SrLa2Ga2O7 [Ama2], (010) surface; r2SCAN; valence band maximum below the vacuum level 6.0 eV
orthorhombic Bi1 F3(121) surface [Pnma]; r2SCAN; surface energy 0.5 J/m²
monoclinic Br4 I2 Na3 Y1 [P2_1/c]; r2SCAN; rigidity modulus 9 GPa; Young's modulus E 23 GPa
trigonal Ca4 Mg2 S3 Sb2 [P-3m1]; HSE06; computed bandgap energy 1.4 eV
monoclinic Dy4 O5 S1 [P2/m]; the Wannier-Mott model (on r2SCAN's masses and permittivity) (remark: by the Wannier-Mott model; 4f levels left out); computed exciton binding energy included in the optical gap 0.27 eV
lithium niobate-type ZnGeO3; HSE06; volume per atom 9 Å³ per atom
Sb4Te3Se6 [P-3m1]; r2SCAN+rVV10; formation energy -0.2 eV atom⁻¹
trigonal C7 Si2 Zr8(01-13) surface [P-3m1]; r2SCAN; WF 3.4 eV
tetragonal Ga1 Na1 O6 Si2 [P4_32_12]; HSE06; computed smallest direct gap 6.22 eV
Sc2ZrCo3Si3 [Pnma]; r2SCAN; mass density 5.56 g/cm3; decomposition energy ΔE_d (compound minus competing phases) -1 meV per atom; cohesive energy E_c 5.46 eV atom⁻¹; total DOS at the Fermi energy 0.31 per eV per atom
tetragonal Ba1 Sc1 Sn1 [P4/nmm]; r2SCAN+rVV10; formation energy -0.7 eV atom⁻¹
tetragonal O4 Pb1 Si1 [I4_1/amd]; DD-r2SCANH with spin-orbit coupling; computed bandgap energy 2.6 eV
orthorhombic Co1 Ge6 Mg2 [Cmce]; r2SCAN; volume per atom 18 Å³ per atom
monoclinic As1 La1 P4 [P2_1/m]; r2SCAN; formation energy -0.7 eV atom⁻¹
orthorhombic Cu5 La3 [Cmcm], elements: metals; r2SCAN (remark: another defect is cheaper); lowest formation energy of an A_B + B_A antisite defect pair 2.30 eV
cubic B6 Ga1 Ni20 Sn2(111) surface [Fm-3m], non-spin-polarized; r2SCAN; surface energy 2.0 J/m²
Ba4Sc6O13 [Iba2]; r2SCAN; formation energy -3.5 eV atom⁻¹
monoclinic Ca1 Li1 Mn1 O12 P3 V2 [Cc]; r2SCAN+U; rigidity modulus 47 GPa; Young's modulus E 124 GPa
cubic In7 Pd16 Th6 [Fm-3m]; r2SCAN; mass density 11.09 g/cm3; decomposition energy ΔE_d (compound minus competing phases) 78 meV per atom; cohesive energy E_c 4.81 eV atom⁻¹; total DOS at the Fermi energy 0.61 per eV per atom
rhombohedral F3 O3 Se1 Ta1 [R-3]; r2SCAN+rVV10; volume per atom 14 Å³ per atom
trigonal Ba8 O24 Ru7 [P-3m1]; r2SCAN; volume per atom 14 Å³ per atom
tetragonal Cu2 La3 Sb4(001) surface [I-42d]; r2SCAN; surface energy 0.8 J/m²
rhombohedral As1 La3 S3 [R3c]; r2SCAN; net spin moment 0.0 μ_B/atom
monoclinic Fe2 Mn6 N9 Nb1 [C2/m]; r2SCAN; bulk modulus K 192 GPa